DFT results

According to GGA-PBEsol, P substituting for C (site 5 of 6) in NbSiC2 (P3m1) (1 in 18) has a density of states within about 0.4 eV of the Fermi energy of 0.190 states/eV per atom.

According to GGA-PBE, a substitutional C impurity at the N site (next to 2 Cr and 4 Ti) in TiCrN2 (P4/mmm, No. 123) (1 of 16 replaced) (remark: doubtful: the average over energy may be far from the value at the Fermi level itself, and can even change the other way) has a density of states within about 0.4 eV of the Fermi energy of 0.418 states/eV per atom and a spin polarization near EF of 5.23 %.

According to r²SCAN, a neutral Mo vacancy (site 2 of 2) in ordered W0.5Mo0.5N (P3m1, No. 156) (supercell size: 32 atoms) has a density of states within about 0.4 eV of the Fermi energy of 0.348 states/eV per atom.

According to TPSS, a neutral O interstitial in Si2CGe (R3m, No. 160) (supercell size: 28 atoms) has a density of states within about 0.4 eV of the Fermi energy of 0.104 states/eV per atom.

According to GGA-PBEsol, Ta2NaO6 (Fd-3m, No. 227) has a density of states within about 0.4 eV of the Fermi energy of 0.545 states/eV per atom.

At the GGA-PBE level, a substitutional Pt impurity at the Cu site in Bi2Cu (I4/mcm, No. 140) (1 of 8 replaced) shows a density of states within about 0.4 eV of the Fermi energy of 0.492 states/eV per atom.

At the LDA level, a neutral Ge-on-Si antisite (site 7 of 7) in Sn2Ge3Si7 (P3m1, No. 156) (supercell size: 36 atoms) shows a density of states within about 0.4 eV of the Fermi energy of 0.128 states/eV per atom.

At the BLYP level, N substituting for C (next to 2 Mo and 4 W) in WMoC2 (Pmm2) (1 in 16) shows a density of states within about 0.4 eV of the Fermi energy of 0.162 states/eV per atom.

At the PBEsol+D3 level, rocksalt InN (Fm-3m, No. 225) (remark: doubtful) shows a density of states within about 0.4 eV of the Fermi energy of 0.031 states/eV per atom.

At the GGA-PBEsol level, a substitutional Ti impurity at the Ta site in ordered Ta0.5Nb0.5C (P4/mmm, No. 123) (with 25% titanium) shows a density of states within about 0.4 eV of the Fermi energy of 0.337 states/eV per atom.

At the GGA-PBE level, ordered AgAl0.25In0.75 (P-6m2, No. 187) shows a density of states within about 0.4 eV of the Fermi energy of 0.310 states/eV per atom.

According to LDA, a substitutional Ga impurity at the Si site in Ta2Si (Ibam, No. 72) ((100)-oriented, in-plane biaxial strain of -1%, 1 of 8 sites doped) has a density of states within about 0.4 eV of the Fermi energy of 0.579 states/eV per atom.